DFT results

At the PET-MAD-S 1.6 (machine-learned potential) level, ordered Rb0.5Na0.5CdBi [P4mm] shows a polycrystalline shear modulus in the Voigt-Reuss-Hill approximation of 9.33 GPa, a Young's modulus (Voigt–Reuss–Hill average) of 23.95 GPa, a c11 of 43.76 GPa, a c12 of 3.81 GPa, a c13 of 11.55 GPa and a c33 of 26.41 GPa.
At the EAM (force field) level, Ta4W4Mo3 [C2/m] shows a polycrystalline shear modulus in the Voigt-Reuss-Hill approximation of 109.9 GPa, a Young's modulus (Voigt–Reuss–Hill average) of 287.4 GPa, an isotropic Poisson ratio (VRH) of 0.308, a speed of sound (longitudinal, polycrystalline) of 4.976 km/s, a transverse sound velocity vt of the polycrystalline aggregate of 2.623 km/s and a ΘD (elastic) of 342.9 K.
At the MACE-MPA-0 (machine-learned potential) level, WNi2Co [Ama2] shows a polycrystalline shear modulus in the Voigt-Reuss-Hill approximation of 114.1 GPa, a Young's modulus (Voigt–Reuss–Hill average) of 297.2 GPa, a maximum phonon frequency at Γ (simulation cell) of 253.7 1/cm, an isotropic Poisson ratio (VRH) of 0.302, a speed of sound (longitudinal, polycrystalline) of 5.636 km/s and a transverse sound velocity vt of the polycrystalline aggregate of 3.000 km/s.
According to PBEsol, HfTi2Zn3 [P4/mmm] has a polycrystalline shear modulus in the Voigt-Reuss-Hill approximation of 52.40 GPa, a Young's modulus (Voigt–Reuss–Hill average) of 138.1 GPa, a c11 of 153.0 GPa, a c12 of 112.0 GPa, a c13 of 114.2 GPa and a c33 of 151.1 GPa.
According to PBEsol, Zn2TiSnO6 [R3] has a polycrystalline shear modulus in the Voigt-Reuss-Hill approximation of 81.34 GPa, a Young's modulus (Voigt–Reuss–Hill average) of 214.2 GPa, a mixing energy relative to ZnTiO3 and ZnSnO3 in the R3c structure of 12.77 meV per atom, an isotropic Poisson ratio (VRH) of 0.317, a speed of sound (longitudinal, polycrystalline) of 7.053 km/s and a transverse sound velocity vt of the polycrystalline aggregate of 3.651 km/s.
According to r²SCAN+D3(BJ), AlSCl [P3m1] has a polycrystalline shear modulus in the Voigt-Reuss-Hill approximation of 16.00 GPa, a Young's modulus (Voigt–Reuss–Hill average) of 40.54 GPa, a c11 of 96.15 GPa, a c12 of 28.87 GPa, a c13 of 6.24 GPa and a c33 of 31.79 GPa.
According to PET-OMat-S (machine-learned potential), ZrTiNi2InSb [Fdd2] has a polycrystalline shear modulus in the Voigt-Reuss-Hill approximation of 65.27 GPa, a Young's modulus (Voigt–Reuss–Hill average) of 165.0 GPa, a maximum phonon frequency at Γ (simulation cell) of 246.4 1/cm, a mixing energy relative to Ti2Ni2InSb and Zr2Ni2InSb in the I-42d structure of 15.33 meV per atom, an isotropic Poisson ratio (VRH) of 0.264 and a speed of sound (longitudinal, polycrystalline) of 5.245 km/s.
According to PET-MAD-S 1.6 (machine-learned potential), RuPtZnAl [F-43m] has a polycrystalline shear modulus in the Voigt-Reuss-Hill approximation of 103.3 GPa, a Young's modulus (Voigt–Reuss–Hill average) of 263.1 GPa, a c11 of 317.4 GPa, a c12 of 131.2 GPa, a c44 of 110.8 GPa and an isotropic Poisson ratio (VRH) of 0.273.
According to PET-OMat-S (machine-learned potential), Zr2Sn2FeNi [P4212] has a polycrystalline shear modulus in the Voigt-Reuss-Hill approximation of 59.84 GPa, a Young's modulus (Voigt–Reuss–Hill average) of 152.8 GPa, a c11 of 184.6 GPa, a c12 of 49.11 GPa, a c13 of 92.06 GPa and a c33 of 207.0 GPa.
At the PET-MAD-S 1.6 (machine-learned potential) level, Ba4Ru4AsP3F4 [I4mm] shows a polycrystalline shear modulus in the Voigt-Reuss-Hill approximation of 40.88 GPa, a Young's modulus (Voigt–Reuss–Hill average) of 103.0 GPa, a maximum phonon frequency at Γ (simulation cell) of 366.3 1/cm, a mixing energy relative to BaRuPF and BaRuAsF in the P4/nmm structure of -1.972 meV per atom, an isotropic Poisson ratio (VRH) of 0.260 and a speed of sound (longitudinal, polycrystalline) of 4.483 km/s.
At the PET-MAD-S 1.6 (machine-learned potential) level, Mg3RhAg2 [P4/mmm] shows a polycrystalline shear modulus in the Voigt-Reuss-Hill approximation of 42.05 GPa, a Young's modulus (Voigt–Reuss–Hill average) of 106.9 GPa, a c11 of 124.4 GPa, a c12 of 55.19 GPa, a c13 of 63.82 GPa and a c33 of 91.45 GPa.
According to PET-OMat-S (machine-learned potential), Sc2NiAg [P4/mmm] has a polycrystalline shear modulus in the Voigt-Reuss-Hill approximation of 35.05 GPa, a Young's modulus (Voigt–Reuss–Hill average) of 92.85 GPa, a c11 of 133.1 GPa, a c12 of 67.37 GPa, a c13 of 69.77 GPa and a c33 of 115.4 GPa.
According to PET-OMat-S (machine-learned potential), V2Cu3Au [Pm] has a polycrystalline shear modulus in the Voigt-Reuss-Hill approximation of 40.63 GPa, a Young's modulus (Voigt–Reuss–Hill average) of 111.6 GPa, a maximum phonon frequency at Γ (simulation cell) of 244.9 1/cm, an isotropic Poisson ratio (VRH) of 0.373, a speed of sound (longitudinal, polycrystalline) of 4.459 km/s and a transverse sound velocity vt of the polycrystalline aggregate of 2.005 km/s.
According to PET-OMat-S (machine-learned potential), Sr3MgHf2Zr2Sb8 [C2/m] has a polycrystalline shear modulus in the Voigt-Reuss-Hill approximation of 22.60 GPa, a Young's modulus (Voigt–Reuss–Hill average) of 59.03 GPa, a maximum phonon frequency at Γ (simulation cell) of 175.6 1/cm, a mixing energy relative to Mg2HfZrSb4 and Sr2HfZrSb4 in the P2/m structure of 20.05 meV per atom, an isotropic Poisson ratio (VRH) of 0.306 and a speed of sound (longitudinal, polycrystalline) of 3.563 km/s.
According to PET-OMAD-S (machine-learned potential), HfTi2N2 [Immm] has a polycrystalline shear modulus in the Voigt-Reuss-Hill approximation of 125.5 GPa, a Young's modulus (Voigt–Reuss–Hill average) of 309.4 GPa, an isotropic Poisson ratio (VRH) of 0.232, a speed of sound (longitudinal, polycrystalline) of 6.568 km/s, a transverse sound velocity vt of the polycrystalline aggregate of 3.880 km/s and a ΘD (elastic) of 558.4 K.
At the PBEsol level, Sr2WO5 [C2] shows a polycrystalline shear modulus in the Voigt-Reuss-Hill approximation of 22.18 GPa, a Young's modulus (Voigt–Reuss–Hill average) of 59.53 GPa, a maximum phonon frequency at Γ (simulation cell) of 823.7 1/cm, an isotropic Poisson ratio (VRH) of 0.342, a speed of sound (longitudinal, polycrystalline) of 4.161 km/s and a transverse sound velocity vt of the polycrystalline aggregate of 2.039 km/s.
According to PBEsol, SrLaAgTe3 [P21/m] has a polycrystalline shear modulus in the Voigt-Reuss-Hill approximation of 19.27 GPa, a Young's modulus (Voigt–Reuss–Hill average) of 49.38 GPa, a maximum phonon frequency at Γ (simulation cell) of 143.3 1/cm, an isotropic Poisson ratio (VRH) of 0.281, a speed of sound (longitudinal, polycrystalline) of 3.209 km/s and a transverse sound velocity vt of the polycrystalline aggregate of 1.771 km/s.
According to SevenNet-l3i5 (machine-learned potential), HfRuGa [P-62m] has a polycrystalline shear modulus in the Voigt-Reuss-Hill approximation of 30.31 GPa, a Young's modulus (Voigt–Reuss–Hill average) of 86.19 GPa, a c11 of 224.9 GPa, a c12 of 172.8 GPa, a c13 of 162.8 GPa and a c33 of 210.6 GPa.
According to revPBE0, ordered CaMg0.5Hg1.5O3 [C2/m] has a polycrystalline shear modulus in the Voigt-Reuss-Hill approximation of 23.68 GPa, a Young's modulus (Voigt–Reuss–Hill average) of 64.29 GPa, a maximum phonon frequency at Γ (simulation cell) of 673.4 1/cm, a mixing energy relative to MgHgO2 and CaHgO2 in the R-3m structure of 17.42 meV per atom, an isotropic Poisson ratio (VRH) of 0.357 and a speed of sound (longitudinal, polycrystalline) of 3.970 km/s.
According to PET-MAD-S 1.6 (machine-learned potential), K2Sr2STe2 [Immm] has a polycrystalline shear modulus in the Voigt-Reuss-Hill approximation of 11.85 GPa, a Young's modulus (Voigt–Reuss–Hill average) of 30.59 GPa, a maximum phonon frequency at Γ (simulation cell) of 263.3 1/cm, an isotropic Poisson ratio (VRH) of 0.290, a speed of sound (longitudinal, polycrystalline) of 3.380 km/s and a transverse sound velocity vt of the polycrystalline aggregate of 1.837 km/s.
According to PET-OMat-S (machine-learned potential), Sn5Ge7 [Cm] has a polycrystalline shear modulus in the Voigt-Reuss-Hill approximation of 30.21 GPa, a Young's modulus (Voigt–Reuss–Hill average) of 74.74 GPa, an isotropic Poisson ratio (VRH) of 0.237 and a theoretical Vickers hardness (Hv, empirical model) of 4.562 GPa.
According to SevenNet-l3i5 (machine-learned potential), Y2Rh2In [Immm] has a polycrystalline shear modulus in the Voigt-Reuss-Hill approximation of 26.10 GPa, a Young's modulus (Voigt–Reuss–Hill average) of 72.13 GPa, an isotropic Poisson ratio (VRH) of 0.382, a speed of sound (longitudinal, polycrystalline) of 4.228 km/s, a transverse sound velocity vt of the polycrystalline aggregate of 1.847 km/s and a ΘD (elastic) of 222.8 K.
According to r²SCAN, ordered SrSe0.75Te0.25 [I4/mmm] has a polycrystalline shear modulus in the Voigt-Reuss-Hill approximation of 27.50 GPa, a Young's modulus (Voigt–Reuss–Hill average) of 67.62 GPa, a c11 of 96.16 GPa, a c12 of 13.79 GPa, a c13 of 14.19 GPa and a c33 of 98.15 GPa.
According to SevenNet-0 (machine-learned potential), B2 Mo0.5W0.5 [Pm-3m] has a polycrystalline shear modulus in the Voigt-Reuss-Hill approximation of 16.44 GPa, a Young's modulus (Voigt–Reuss–Hill average) of 48.38 GPa, a mixing energy relative to Mo and W in the Im-3m structure of -25.43 meV per atom, an isotropic Poisson ratio (VRH) of 0.471, a speed of sound (longitudinal, polycrystalline) of 4.580 km/s and a transverse sound velocity vt of the polycrystalline aggregate of 1.066 km/s.
According to PET-MAD-S 1.6 (machine-learned potential), AuAlS2 [P2/c] has a polycrystalline shear modulus in the Voigt-Reuss-Hill approximation of 40.87 GPa, a Young's modulus (Voigt–Reuss–Hill average) of 106.0 GPa, an isotropic Poisson ratio (VRH) of 0.297, a speed of sound (longitudinal, polycrystalline) of 4.720 km/s, a transverse sound velocity vt of the polycrystalline aggregate of 2.538 km/s and a ΘD (elastic) of 317.0 K.
At the PET-MAD-S 1.6 (machine-learned potential) level, Nb8Rh [I4/mmm] shows a polycrystalline shear modulus in the Voigt-Reuss-Hill approximation of 38.05 GPa, a Young's modulus (Voigt–Reuss–Hill average) of 104.4 GPa, a c11 of 210.0 GPa, a c12 of 94.67 GPa, a c13 of 103.3 GPa and a c33 of 203.7 GPa.
At the PET-MAD-S 1.6 (machine-learned potential) level, ordered Mg0.5Hg0.5Te [C2/c] shows a polycrystalline shear modulus in the Voigt-Reuss-Hill approximation of 9.86 GPa, a Young's modulus (Voigt–Reuss–Hill average) of 24.51 GPa and an isotropic Poisson ratio (VRH) of 0.243.
At the PBEsol level, Ta5Nb2N7 [P-6m2] shows a polycrystalline shear modulus in the Voigt-Reuss-Hill approximation of 248.6 GPa, a Young's modulus (Voigt–Reuss–Hill average) of 604.8 GPa, a c11 of 653.3 GPa, a c12 of 217.2 GPa and a c13 of 156.0 GPa.
According to PET-OMAD-S (machine-learned potential), Zr6N6TeS2 [P-31m] has a polycrystalline shear modulus in the Voigt-Reuss-Hill approximation of 79.03 GPa, a Young's modulus (Voigt–Reuss–Hill average) of 202.8 GPa, a maximum phonon frequency at Γ (simulation cell) of 656.0 1/cm, a mixing energy relative to Zr2N2Te and Zr2N2S in the P-3m1 structure of 42.26 meV per atom, an isotropic Poisson ratio (VRH) of 0.283 and a speed of sound (longitudinal, polycrystalline) of 6.558 km/s.
According to PET-OMat-S (machine-learned potential), Mg3PdCu [Cmcm] has a polycrystalline shear modulus in the Voigt-Reuss-Hill approximation of 26.76 GPa, a Young's modulus (Voigt–Reuss–Hill average) of 70.04 GPa, an isotropic Poisson ratio (VRH) of 0.308, a speed of sound (longitudinal, polycrystalline) of 4.534 km/s, a transverse sound velocity vt of the polycrystalline aggregate of 2.386 km/s and a ΘD (elastic) of 308.0 K.
According to PET-MAD-S 1.6 (machine-learned potential), ZrW2O8 [C2/c] has a polycrystalline shear modulus in the Voigt-Reuss-Hill approximation of 57.61 GPa, a Young's modulus (Voigt–Reuss–Hill average) of 149.3 GPa, a maximum phonon frequency at Γ (simulation cell) of 973.8 1/cm, an isotropic Poisson ratio (VRH) of 0.296, a speed of sound (longitudinal, polycrystalline) of 5.351 km/s and a transverse sound velocity vt of the polycrystalline aggregate of 2.881 km/s.
At the EAM (force field) level, Fe4PtNi3 [R3m] shows a polycrystalline shear modulus in the Voigt-Reuss-Hill approximation of 45.60 GPa, a Young's modulus (Voigt–Reuss–Hill average) of 123.9 GPa, a c11 of 244.9 GPa, a c12 of 113.2 GPa, a c13 of 83.67 GPa and a c33 of 267.0 GPa.